{"formula": "Fr2AsCl5", "sg": "I4mm", "case": "S_Cl center (site 2 of 2), 1 in every 20 substituted", "xc": "HSE06 hybrid DFT", "computed largest gap near EF [eV]": 2.457, "computed energy of the lowest unoccupied state relative to the highest occupied state [eV]": 1.338, "total spin magnetic moment of the cell [Bohr magnetons]": 1, "largest single-site spin moment (m_max) [Bohr magnetons]": 0.218}
{"formula": "LiGaI4", "sg": "I-4", "xc": "HSE06 hybrid DFT", "computed largest gap near EF [eV]": 3.722, "computed energy of the lowest unoccupied state relative to the highest occupied state [eV]": 3.722}
{"formula": "Rb2MgZnF6", "sg": "P4/mmm", "xc": "SOGGA", "computed largest gap near EF [eV]": 4.940, "computed energy of the lowest unoccupied state relative to the highest occupied state [eV]": 4.940}
{"formula": "BaScCuSe3", "sg": "P21/m", "case": "Sb_Se center (next to 1 Cu and 2 Sc), 1 in every 12 substituted", "xc": "r2SCAN+rVV10", "computed largest gap near EF [eV]": 0.635, "computed energy of the lowest unoccupied state relative to the highest occupied state [eV]": 0.000}
{"formula": "LaO2", "sg": "C2/m", "case": "P substituting for O (5-fold site), 1 in 36", "xc": "HSE06 hybrid DFT", "computed largest gap near EF [eV]": 1.848, "computed energy of the lowest unoccupied state relative to the highest occupied state [eV]": 1.517, "total spin magnetic moment of the cell [Bohr magnetons]": 1, "largest single-site spin moment (m_max) [Bohr magnetons]": 0.146}
{"formula": "6H-zinc sulfide", "sg": "P63mc", "case": "Pd_Zn center (site 3 of 3), 1 in every 18 substituted", "xc": "DD-RSH-CAM", "remark": "doubtful: the moment doesn't fit the electron count, so bands are partly filled on this k-mesh", "computed largest gap near EF [eV]": 1.380, "computed energy of the lowest unoccupied state relative to the highest occupied state [eV]": 0.000, "total spin magnetic moment of the cell [Bohr magnetons]": 1, "largest single-site spin moment (m_max) [Bohr magnetons]": 0.669, "experimental value": "undoped ZnS (6H, P63mc): band gap 3.84 eV"}
{"formula": "NaPdO6I", "sg": "P312", "case": "S_O center, 16.7% S doping", "xc": "AM05", "computed largest gap near EF [eV]": 1.271, "computed energy of the lowest unoccupied state relative to the highest occupied state [eV]": 1.271}
{"formula": "barium pentatitanate", "sg": "P21/c", "case": "neutral V_Ba center, 68-atom supercell", "xc": "GGA-PBEsol", "computed largest gap near EF [eV]": 2.594, "computed energy of the lowest unoccupied state relative to the highest occupied state [eV]": 0.000}